Calculated properties

CrVO4-type indium phosphate, In vacancy (V(In)) by r²SCAN with HSE06 band edges (remark: further charges may be stable) → (2−/3−) triple acceptor level above the valence band 2.96 eV, (2−/3−) triple acceptor level below the conduction band 1.50 eV
NaYRuH6 (space group No. 216), interstitial Ru (Ru(i)) by DD-RSH-CAM → (2+/+) double donor level above the valence band 3.31 eV, (2+/+) double donor level below the conduction band 1.76 eV, (+/0) donor level above the valence band 3.71 eV, (+/0) donor level below the conduction band 1.36 eV, (0/−) acceptor level above the valence band 5.03 eV, (0/−) acceptor level below the conduction band 0.04 eV